DFT results

According to DFT (r2SCAN), YPt2Ge [Pnma] has a spin polarisation of the current, negative for the minority spin of 0.00 %, a lowest plasma frequency of any direction of 2.12 eV, a highest plasma frequency of any direction of 3.10 eV, a resistivity times mean free path of 29.2 10⁻¹⁶ Ω m², a resistivity times mean free path, along the best axis of 23.1 10⁻¹⁶ Ω m² and a resistivity times mean free path, along the worst axis of 44.7 10⁻¹⁶ Ω m².
At the DFT (r2SCAN) level, hexagonal Hf3GaC2 [P63/mmc] shows a spin polarisation of the current, negative for the minority spin of 0.00 %, a lowest plasma frequency of any direction of 1.89 eV, a highest plasma frequency of any direction of 4.59 eV, a resistivity times mean free path of 21.8 10⁻¹⁶ Ω m², a resistivity times mean free path, along the best axis of 15.9 10⁻¹⁶ Ω m² and a resistivity times mean free path, along the worst axis of 83.5 10⁻¹⁶ Ω m².
At the DFT (r2SCAN) level, tetragonal SrSc2 [I4/mmm] shows a spin polarisation of the current, negative for the minority spin of 0.00 %, a lowest plasma frequency of any direction of 0.96 eV, a highest plasma frequency of any direction of 3.04 eV, a resistivity times mean free path of 22.5 10⁻¹⁶ Ω m², a resistivity times mean free path, along the best axis of 15.8 10⁻¹⁶ Ω m² and a resistivity times mean free path, along the worst axis of 145.2 10⁻¹⁶ Ω m².
At the DFT (r2SCAN) level, B1 yttrium monosulphide shows a spin polarisation of the current, negative for the minority spin of 0.00 %, a lowest plasma frequency of any direction of 6.93 eV, a highest plasma frequency of any direction of 6.93 eV, a resistivity times mean free path of 10.0 10⁻¹⁶ Ω m², a resistivity times mean free path, along the best axis of 10.0 10⁻¹⁶ Ω m² and a resistivity times mean free path, along the worst axis of 10.0 10⁻¹⁶ Ω m².
At the r²SCAN+rVV10 level, Rh2Se3 [Pbcn] shows a spin polarisation of the current, negative for the minority spin of 0.00 %, a root-mean-square Fermi velocity of 2.17 10⁵ m/s, a lowest plasma frequency of any direction of 0.53 eV, a resistivity times mean free path of 289.6 10⁻¹⁶ Ω m², a resistivity times mean free path, along the best axis of 229.5 10⁻¹⁶ Ω m² and a resistivity times mean free path, along the worst axis of 406.7 10⁻¹⁶ Ω m².
According to DFT (r2SCAN), tetragonal Pd5TlP [P4/mmm] has a spin polarisation of the current, negative for the minority spin of 0.00 %, a lowest plasma frequency of any direction of 3.01 eV, a highest plasma frequency of any direction of 3.70 eV, a resistivity times mean free path of 32.7 10⁻¹⁶ Ω m², a resistivity times mean free path, along the best axis of 23.8 10⁻¹⁶ Ω m² and a resistivity times mean free path, along the worst axis of 40.2 10⁻¹⁶ Ω m².
At the DFT (r2SCAN) level, CaHf4Se8 [R-3m] shows a spin polarisation of the current, negative for the minority spin of 0.00 %, a lowest plasma frequency of any direction of 1.23 eV, a highest plasma frequency of any direction of 3.69 eV, a resistivity times mean free path of 29.0 10⁻¹⁶ Ω m², a resistivity times mean free path, along the best axis of 20.6 10⁻¹⁶ Ω m² and a resistivity times mean free path, along the worst axis of 162.7 10⁻¹⁶ Ω m².
At the r²SCAN+rVV10 level, orthorhombic Sc5As4Te [Immm] shows a spin polarisation of the current, negative for the minority spin of 0.00 %, a root-mean-square Fermi velocity of 6.12 10⁵ m/s, a lowest plasma frequency of any direction of 2.48 eV, a resistivity times mean free path of 32.3 10⁻¹⁶ Ω m², a resistivity times mean free path, along the best axis of 26.3 10⁻¹⁶ Ω m² and a resistivity times mean free path, along the worst axis of 47.6 10⁻¹⁶ Ω m².
At the DFT (r2SCAN) level, Th4B2C5 [C2/m] shows a spin polarisation of the current, negative for the minority spin of 0.00 %, a lowest plasma frequency of any direction of 1.37 eV, a highest plasma frequency of any direction of 1.80 eV, a resistivity times mean free path of 62.9 10⁻¹⁶ Ω m², a resistivity times mean free path, along the best axis of 50.5 10⁻¹⁶ Ω m² and a resistivity times mean free path, along the worst axis of 87.4 10⁻¹⁶ Ω m².
According to r²SCAN+rVV10, K3Hg4F12 [Im-3] has a spin polarisation of the current, negative for the minority spin of 0.00 %, a root-mean-square Fermi velocity of 2.86 10⁵ m/s, a lowest plasma frequency of any direction of 1.89 eV, a resistivity times mean free path of 39.8 10⁻¹⁶ Ω m², a resistivity times mean free path, along the best axis of 39.8 10⁻¹⁶ Ω m² and a resistivity times mean free path, along the worst axis of 39.8 10⁻¹⁶ Ω m².
At the r²SCAN+rVV10 level, orthorhombic Zr2Co2Zn [Immm] shows a spin polarisation of the current, negative for the minority spin of 0.00 %, a root-mean-square Fermi velocity of 3.27 10⁵ m/s, a lowest plasma frequency of any direction of 2.33 eV, a resistivity times mean free path of 17.7 10⁻¹⁶ Ω m², a resistivity times mean free path, along the best axis of 12.7 10⁻¹⁶ Ω m² and a resistivity times mean free path, along the worst axis of 27.9 10⁻¹⁶ Ω m².
At the DFT (r2SCAN) level, trigonal Y2Rh3In [P-3m1] shows a spin polarisation of the current, negative for the minority spin of 0.00 %, a lowest plasma frequency of any direction of 2.86 eV, a highest plasma frequency of any direction of 2.98 eV, a resistivity times mean free path of 27.5 10⁻¹⁶ Ω m², a resistivity times mean free path, along the best axis of 26.7 10⁻¹⁶ Ω m² and a resistivity times mean free path, along the worst axis of 29.2 10⁻¹⁶ Ω m².
According to DFT (r2SCAN), hexagonal RuZn [P-6m2] has a spin polarisation of the current, negative for the minority spin of 12 %, a lowest plasma frequency of any direction of 6.67 eV, a highest plasma frequency of any direction of 6.72 eV, a resistivity times mean free path of 8.1 10⁻¹⁶ Ω m², a resistivity times mean free path, along the best axis of 7.5 10⁻¹⁶ Ω m² and a resistivity times mean free path, along the worst axis of 9.6 10⁻¹⁶ Ω m².
At the DFT (r2SCAN) level, TaTe5 [Cmcm] shows a spin polarisation of the current, negative for the minority spin of 0.00 %, a lowest plasma frequency of any direction of 0.88 eV, a highest plasma frequency of any direction of 4.81 eV, a resistivity times mean free path of 25.4 10⁻¹⁶ Ω m², a resistivity times mean free path, along the best axis of 14.4 10⁻¹⁶ Ω m² and a resistivity times mean free path, along the worst axis of 268.3 10⁻¹⁶ Ω m².
At the r²SCAN+rVV10 level, tetragonal In11S16 [P-4m2] shows a spin polarisation of the current, negative for the minority spin of 0.00 %, a root-mean-square Fermi velocity of 5.14 10⁵ m/s, a lowest plasma frequency of any direction of 1.78 eV, a resistivity times mean free path of 64.8 10⁻¹⁶ Ω m², a resistivity times mean free path, along the best axis of 60.3 10⁻¹⁶ Ω m² and a resistivity times mean free path, along the worst axis of 76.1 10⁻¹⁶ Ω m².
According to DFT (r2SCAN), orthorhombic AgBi3 [Imm2] has a spin polarisation of the current, negative for the minority spin of 0.00 %, a lowest plasma frequency of any direction of 4.85 eV, a highest plasma frequency of any direction of 7.07 eV, a resistivity times mean free path of 14.2 10⁻¹⁶ Ω m², a resistivity times mean free path, along the best axis of 10.2 10⁻¹⁶ Ω m² and a resistivity times mean free path, along the worst axis of 19.3 10⁻¹⁶ Ω m².
At the DFT (r2SCAN) level, monoclinic Y3AgAl3 [C2/m] shows a spin polarisation of the current, negative for the minority spin of 10 %, a lowest plasma frequency of any direction of 1.75 eV, a highest plasma frequency of any direction of 3.01 eV, a resistivity times mean free path of 26.8 10⁻¹⁶ Ω m², a resistivity times mean free path, along the best axis of 19.0 10⁻¹⁶ Ω m² and a resistivity times mean free path, along the worst axis of 47.9 10⁻¹⁶ Ω m².
According to DFT (r2SCAN), cubic ScCu2Al [Fm-3m] has a spin polarisation of the current, negative for the minority spin of 0.00 %, a lowest plasma frequency of any direction of 5.16 eV, a highest plasma frequency of any direction of 5.16 eV, a resistivity times mean free path of 12.4 10⁻¹⁶ Ω m², a resistivity times mean free path, along the best axis of 12.4 10⁻¹⁶ Ω m² and a resistivity times mean free path, along the worst axis of 12.4 10⁻¹⁶ Ω m².
According to r²SCAN+rVV10, orthorhombic Zr5Ge2Bi2 [Cmce] has a spin polarisation of the current, negative for the minority spin of 0.00 %, a root-mean-square Fermi velocity of 2.25 10⁵ m/s, a lowest plasma frequency of any direction of 1.82 eV, a resistivity times mean free path of 33.4 10⁻¹⁶ Ω m², a resistivity times mean free path, along the best axis of 29.2 10⁻¹⁶ Ω m² and a resistivity times mean free path, along the worst axis of 39.2 10⁻¹⁶ Ω m².
According to DFT (r2SCAN), tetragonal Ti2Nb3 [I4/mmm] has a spin polarisation of the current, negative for the minority spin of 0.00 %, a lowest plasma frequency of any direction of 3.29 eV, a highest plasma frequency of any direction of 4.92 eV, a resistivity times mean free path of 8.3 10⁻¹⁶ Ω m², a resistivity times mean free path, along the best axis of 6.8 10⁻¹⁶ Ω m² and a resistivity times mean free path, along the worst axis of 14.5 10⁻¹⁶ Ω m².
At the DFT (r2SCAN) level, tetragonal HfTiIr6 [P4/mmm] shows a spin polarisation of the current, negative for the minority spin of 0.00 %, a lowest plasma frequency of any direction of 5.34 eV, a highest plasma frequency of any direction of 5.69 eV, a resistivity times mean free path of 8.7 10⁻¹⁶ Ω m², a resistivity times mean free path, along the best axis of 8.4 10⁻¹⁶ Ω m² and a resistivity times mean free path, along the worst axis of 9.4 10⁻¹⁶ Ω m².
At the r²SCAN+rVV10 level, cubic MgAg2Zn [Fm-3m] shows a spin polarisation of the current, negative for the minority spin of 0.00 %, a root-mean-square Fermi velocity of 14.16 10⁵ m/s, a lowest plasma frequency of any direction of 8.97 eV, a resistivity times mean free path of 8.7 10⁻¹⁶ Ω m², a resistivity times mean free path, along the best axis of 8.7 10⁻¹⁶ Ω m² and a resistivity times mean free path, along the worst axis of 8.7 10⁻¹⁶ Ω m².
According to DFT (r2SCAN), GaHf3N2 [P63/mmc] has a spin polarisation of the current, negative for the minority spin of 0.00 %, a lowest plasma frequency of any direction of 2.78 eV, a highest plasma frequency of any direction of 3.28 eV, a resistivity times mean free path of 20.2 10⁻¹⁶ Ω m², a resistivity times mean free path, along the best axis of 17.9 10⁻¹⁶ Ω m² and a resistivity times mean free path, along the worst axis of 27.2 10⁻¹⁶ Ω m².
At the DFT (r2SCAN) level, rhombohedral Pb4As3 [R-3m] shows a spin polarisation of the current, negative for the minority spin of 0.00 %, a lowest plasma frequency of any direction of 3.41 eV, a highest plasma frequency of any direction of 4.59 eV, a resistivity times mean free path of 22.0 10⁻¹⁶ Ω m², a resistivity times mean free path, along the best axis of 19.5 10⁻¹⁶ Ω m² and a resistivity times mean free path, along the worst axis of 29.6 10⁻¹⁶ Ω m².